First-principles data

We ran HSEsol on a (110)-oriented intermetallic Ti4IrAu surface (P4/mmm) (6.4 Å film) and found that its calculated band gap is 0.00 eV.